Calculated properties

We ran PBEsol+SOC on the (112̄0) facet of RuCo₃ (P6̄m2) (film 3.8 angstroms in thickness) and found that its D(E) averaged from about 0.2 eV below to about 0.2 eV above E_F is 1.309 states/eV per atom, its largest on-site spin moment is 1.830 μB and its largest absolute orbital contribution to an atom's magnetic moment is 0.101 μB.
We ran HSE06 on Zr2PbC (P63/mmc) and found that its calculated electronic band gap is 0.00 eV.
When the neutral Pt vacancy (VPt) (site 1 of 3) in Pt₅Sn (Cmmm) (simulation box of 36 atoms) is calculated with r2SCAN, the mean outward relaxation of the nearest neighbours around the defect is -0.068 Å and the largest displacement of a host atom is 0.167 Å.
When Bi₅SbS₃Te₆ (Cm) is calculated with r²SCAN+D3(BJ), the formation energy per atom is -0.28 eV per atom.
We ran PBEsol on a Ca dopant on a Mg site (CaMg) in MgGa₅ (R32) (x_Ca = 12.5%) and found that its cell parameter a is 5.146 Å, its cell length c is 14.28 Å, its mean dopant-site bond length (CN = 12) is 3.096 Å and its lattice volume change on a per-atom basis is 0.999 %.
We ran PBEsol+DMFT on the (101̄0) facet of Co₂PtTe₆ (P3̄1m) (film 11.6 angstroms in thickness) and found that its largest persistent d-electron local moment in the paramagnet is 0.454 μB, its highest instantaneous on-site magnetic moment of the d electrons is 1.455 μB and its quasiparticle mass renormalization is 1.317.
We ran MACE-MPA-0 (machine-learned potential) on Hf₂CrN₃ (Immm) and found that its lowest ω_opt(Γ) (< 0 if imaginary) is 105.7 cm-1.
When Mg₂ZnO₃ (C2/c) is calculated with MACE-MPA-0 (machine-learned potential), the bulk modulus B is 157 GPa.
We ran mBEEF on a Ni dopant on a Co site (NiCo) (site 2 of 4) in TaNbW₂Co₈ (P3m1) (sublattice concentration 1/24) (remark: doubtful: it includes the strain energy of another functional's geometry) and found that its ΔE_sub is -0.05 eV.
We ran PBEsol on Cu₃SbTeS₃ (Cm) and found that its atomic volume is 20.9 Å^3/atom.
We ran BEEF-vdW on FeCo₄Ni₃ (Pm) and found that its D(E) averaged from about 0.4 eV below to about 0.4 eV above E_F is 1.085 states/eV per atom, its spin polarisation in the vicinity of the Fermi level is -70.23 % and its largest on-site spin moment is 2.610 μB.
We ran r2SCAN on the (111) surface of Cs2ThCl6 (Fm-3m) (6.2 Å film) and found that its surface energy per unit area is 0.06 J/m².
We ran LDA on BaAl₂Sn₂ (I4/mmm) and found that its D(E) averaged from about 0.4 eV below to about 0.4 eV above E_F is 0.349 states/eV per atom.
We ran LDA on a neutral Cd interstitial in Cd2Zn4S5Se (Cm) (36-atom cell, from the pure elements) (remark: doubtful: it includes the strain energy of another functional's geometry) and found that its formation energy is 2.59 eV.
We ran r2SCAN on a Sc dopant on a Ti site (ScTi) (site 2 of 3) in TiCu₂Al (P4mm) (sublattice concentration 1/12) and found that its D(E) averaged from about 0.4 eV below to about 0.4 eV above E_F is 0.454 states/eV per atom.
When a (101̄1)-oriented film of silica (thickness ~14 Å, Se replacing the outermost O atoms) is calculated with WC, the EA is 4.48 eV.
When LaCoBN (P4/nmm) is calculated with r2SCAN, the atomic volume is 12.8 Å^3/atom.
When the neutral O vacancy (VO) (next to 1 Fe) in YFe₂O₄ (C2/m) (simulation box of 28 atoms) is calculated with HSE06 (remark: doubtful: a label or description may not fit the structure that was computed), the calculated maximum gap around the Fermi energy is 1.153 eV, the calculated gap between the highest occupied and lowest unoccupied levels is 0.462 eV, the total spin magnetic moment of the cell is 0.000 μB and the largest on-site spin moment is 3.974 μB.
We ran r2SCAN on a neutral B interstitial in La2Pd2Au3 (C2/m) (28-atom cell) and found that its D(E) averaged from about 0.4 eV below to about 0.4 eV above E_F is 0.488 states/eV per atom.
We ran HSE06 on ordered Mg₀.₆Hg₀.₄Se (I4̄m2) and found that its formation energy per atom is -0.97 eV per atom.
We ran HSE06+D3 on RhClI₂ (C2/m) and found that its average spacing between adjacent layers is 6.557 Å.
We ran r2SCAN on YNbN2O (Pmc21) and found that its bulk modulus B is 178 GPa.
We ran HSE06 on a neutral Si-on-Ge antisite (SiGe) (next to 4 Ge, 5 Pd and 1 Zr) in ZrPd₃Ge₃Si (Pm) (relative to the pure elements, supercell of 32 atoms) (remark: doubtful: it includes the strain energy of another functional's geometry) and found that its formation energy is -0.07 eV.
When InBiSb (P63/mmc) is calculated with LDA, the calculated electronic band gap is 0.00 eV.
When the (110) facet of TiTaWAl (F4̄3m) (film 9.0 angstroms in thickness) is calculated with r2SCAN, the ⟨d_NN⟩ is 2.700 Å, the distance between the top and bottom atomic planes of the slab is 6.819 Å and the minimum nearest-neighbour distance is 2.618 Å.
When a Co dopant on a Mg site (CoMg) in wurtzite-derived Mg₂PN₃ (sublattice concentration 1/12) is calculated with PBEsol, the calculated gap between the highest occupied and lowest unoccupied levels is 0.768 eV.
When the neutral Al vacancy (VAl) (6-fold site) in Sr₃Al₁₁ (Immm) (42-atom cell, Al-rich growth conditions) is calculated with PET-MAD-S 1.6 (machine-learned potential), the formation energy is 0.90 eV.
When Re substituting for Sb in rhombohedral Sb2Te3 (R-3m) (1 in 14) is calculated with HSE06 (remark: doubtful: a hybrid seldom loses a moment, so this one has probably kept a false state from its start), the calculated maximum gap around the Fermi energy is 0.551 eV, the calculated gap between the highest occupied and lowest unoccupied levels is 0.551 eV, the total spin magnetic moment of the cell is 0.000 μB and the largest on-site spin moment is 0.000 μB. When undoped Sb2Te3 (R-3m) is measured, the band gap is 0.3 eV (300 K).
When Rb₃RhF₆ (P3̄m1) is calculated with PBEsol, the G_Hill is 8.29 GPa, the modulus of elasticity (Hill average) is 20.50 GPa, the C11 is 23.45 GPa, the C12 is 6.13 GPa, the C13 is 5.18 GPa and the C33 is 39.53 GPa.
When the neutral C interstitial (Cᵢ) in PtCu₈ (I4/mmm) (simulation box of 27 atoms) is calculated with PBEsol, the D(E) averaged from about 0.4 eV below to about 0.4 eV above E_F is 0.313 states/eV per atom.
When a neutral Mg-on-Bi antisite (MgBi) in Mg₄Bi₃ (I4̄3d) (simulation box of 28 atoms) is calculated with HSE06, the D(E) averaged from about 0.4 eV below to about 0.4 eV above E_F is 0.282 states/eV per atom.
When the (010) surface of Sb4Se3Te3 (Immm) (9.1 Å film) is calculated with HSE06, the workfunction is 4.31 eV.